DFT results

r2SCAN+rVV10 run on amorphous SiO2 with 4.1 OH per nm², C atom (in a molecule with no bond to the surface; bonded to H and 2 C) of intact adsorbed hexafluoroacetylacetone (enol), coverage 0.69 per nm² (remark: one small patch, and a learned potential made the glass; the surface is metastable, as it has a lower form) finished: bond length C-H = 1.08 Å, shortest bond length C-C = 1.37 Å, longest bond length C-C = 1.41 Å, height above the adsorbate-free surface's top heavy atom = 0.8 Å
RPBE//rev-vdW-DF2 run on bond-breaking step that turns adsorbed Rh(CH2CHCH2)(CO)2 into adsorbed Rh(CH2CHCH)(CO)2 plus hydrogen adatom on Al/Rh-terminated RhAl(110) finished: activation barrier from the adsorbed reactant = 1.35 eV, energy of the transition state relative to the gas-phase reactant = -0.12 eV
rev-vdW-DF2 run on *CH3OH → *CH2OH + *H over W(110) (remark: this method missed its lab check) finished: activation barrier from the adsorbed reactant = 0.72 eV, energy of the transition state relative to the gas-phase reactant = -0.18 eV
r2SCAN-D4/SMD//B3LYP-D4 run on aqueous-phase scission of the scandium–oxygen bond in Sc(OH)2(H2O)-OSc(OH)2(H2O) (a molecular model for Sc2O3) by H3PO4, 3 additional explicit H₂O, etchant at 1 mol L⁻¹, path starting with binding of the new group at the metal center (remark: this method missed its lab check; the change with temperature is unreliable; the metal has fewer neighbors than in many solids, so may react far more easily than its film; the metal may hold too few waters; ωB97M-V's barriers on metals are below measured ones; forms with a further bridge, which can be much lower, were left out) finished: log10 of the Eyring rate per bond in s⁻¹ (80 °C, 1 mol/L of etchant) = 5.4, log10 of the Eyring rate per bond in s⁻¹ (160 °C, 1 mol/L of etchant) = 6.6
transition-state theory on HSE06-D3(BJ)//r2SCAN+rVV10 run on amorphous Ta2O5 with 4.7 OH/nm², reaction BuPO3H2 → O2P(OH)Bu* + H* (by O-H scission; BuPO3H2 = butylphosphonic acid), at a gas pressure of 10 Pa, in a 1.27 nm² simulation cell (remark: r2SCAN+rVV10 missed its lab check on sticking probabilities; one patch of a glass that a learned potential made; the product can fall back, so it assumes a further step that takes 1 s; the slab has a lower form; with estimated vibrations) finished: log10 of the net rate per site in s⁻¹, ignoring competing reactions (150 °C) = -3.0, log10 of the net rate per site in s⁻¹, ignoring competing reactions (250 °C) = -2.3, log10 of the net rate per site in s⁻¹, ignoring competing reactions (350 °C) = -1.9, log10 of the net rate per site in s⁻¹, ignoring competing reactions (450 °C) = -2.9
B3LYP-D4/C-PCM with 12 explicit outer waters run on [In(NH3)2(OH)(H2O)3]2+ cation in aqueous media, six-coordinate octahedral, total spin 0 finished: mean bond length from In to ammonia = 2.250 Å, mean bond length from In to hydroxide = 2.140 Å, mean bond length from In to water = 2.246 Å, number of hydrogen bonds donated to the outer waters = 9, number of hydrogen bonds accepted from the outer waters = 3
r2SCAN+rVV10 run on a shorted capacitor of tetragonal (P4mm) PbTiO3 (001) between SrO-ended SrRuO3(001) electrodes, 21 cation planes thick, ending in TiO2, cubic perovskite SrRuO3 strained to fit the film, abrupt single-domain model (remark: the same calculation in HSE06 missed its lab check; sensitive to spin; carriers spilled into the film in r2SCAN+rVV10, so barriers and fields reflect a pinned band edge, not the interface) finished: electron barrier (interface that the polarization points away from) = 1.59 eV, electron barrier (interface that the polarization points toward) = -0.18 eV, hole barrier (interface that the polarization points away from) = 0.35 eV, hole barrier (interface that the polarization points toward) = 2.12 eV
CCSD(T)//ωB97X-D3(BJ) run on gaseous BMe3(PH3), name: trimethyl(phosphine)boron (remark: not checked against measurements) finished: vertical ionization energy = 10.01 eV, adiabatic ionization energy = 8.77 eV
DFT (r2SCAN) run on InGaZnO4 (amorphous, low density, 5.53 g/cm³), O atom (bonded to 2 In and 1 Zn; 3.30 Å from the defect) at interstitial H (charge +1; as a hydroxyl; nearest metals Ga at 2.5 Å, In at 2.7 Å, In at 2.7 Å, In at 2.8 Å and Zn at 3.1 Å) (remark: such values missed their lab check; a learned potential made the glass) finished: quadrupole coupling C_Q of ¹⁷O = 5.54 MHz, field-gradient asymmetry η = 0.21
r2SCAN on r2SCAN+rVV10 geometries run on gaseous trimethoxyphosphine (P(OMe)3), C atom (bonded to 3 H and O; one of 3 alike), isolated gas-phase molecule finished: Bader charge of C (ground state) = 0.45 e, Bader charge of C (with the core hole, counting its charge) = -0.62 e, range of the initial-state C 1s shifts over the like atoms (highest less lowest) = 0.18 eV
ωB97X-D3(BJ) run on gaseous ScMe2, name: dimethylscandium finished: Hirshfeld charge on the Sc atom = 0.56 e, Hirshfeld charge on each methyl ligand = -0.28 e, Hirshfeld spin population on the Sc atom = 0.95, Hirshfeld spin population on each methyl ligand = 0.02
r2SCAN+rVV10 run on a free-standing (111) film of 2 cation layers cut from polar orthorhombic (Pca21) Hf0.5Zr0.5O2, polar axis c, Hf and Zr in alternate planes, with 4 H2O taken up on each face per 45 Å² cell (remark: not checked against measurements) finished: energy of the crystal that it was cut from relative to the bulk monoclinic (P21/c) phase = 38.7 meV per cation
r2SCAN+rVV10 run on otherwise H-terminated Ge(001)-(2×1), reaction Ge2H6(g) → GeH3* + GeH3* (dissociative adsorption; GeH3 goes to the Ge atom and GeH3 to the Si atom) at the two atoms of one dimer (bare Ge and bare Si), periodic surface cell, 2.56 nm² (remark: other bonds change too; the product isn't quite the equation's) finished: zero-point correction to the reaction energy (from the separated reactants to the product) = -0.03 eV
RPBE//rev-vdW-DF2 run on PtF4 [Fdd2] (remark: not checked against measurements; has imaginary modes) finished: harmonic enthalpy of formation at 298 K (from solid Pt and F2 gas at 1 bar) = -1.127 eV/atom
ωB97M(2)//PBE0-D3(BJ) run on the gas-phase reaction CuCp2 → CuCp + Cp (remark: not checked against measurements) finished: bond dissociation enthalpy at 298 K = 207.8 kJ/mol
DFT (r2SCAN) run on a-In–Ga–Zn–O with cation ratio In:Ga:Zn = 1:2:1, Zn atom (bonded to 4 O; 3.04 Å from the defect) at an O vacancy holding one H (charge -1; as H on metal; the missing O was bonded to 3 Ga; nearest metals Ga at 1.4 Å, Zn at 2.0 Å, Ga at 2.3 Å, Zn at 3.0 Å and Ga at 3.2 Å) (remark: such values missed their lab check; a learned potential made the glass; metals trap two of the electrons, and in HSE06 such forms are almost never as stable as charge +1) finished: quadrupole coupling C_Q of ⁶⁷Zn = -19.8 MHz, field-gradient asymmetry η = 0.38